DFT results

SrCa2SiO5 (R3m) / DFT-r2SCAN / G 46 GPa / Young's modulus 121 GPa